r²SCAN+rVV10 run on parallel-stacked bilayer WS2 in AbA AbA registry, under a vertical pressure of 1 GPa, sites lettered from the bottom, anions in capitals (remark: not checked against measurements) finished: energy (enthalpy) relative to AbA BcB stacking = 96.56 meV per unit cell, interlayer spacing between the facing atomic planes = 3.573 Å